{"compound": "Al2O3 (amorphous) on In2O3(001) (bixbyite)", "system": "In atom (bonded to 4 O at 2.15 to 2.27 Å and 1 In at 2.82 Å; 2.2 Å from the defect's centre; 1.3 Å into the bixbyite In2O3 from the interface) at an O vacancy (charge 0; 0.1 Å into the amorphous Al2O3 from the interface) in a stack", "method": "HSE06", "remark": "one small model of the interface; includes a wider rearrangement of the stack", "ground-state In partial charge from intrinsic atomic orbitals [e]": 0.95}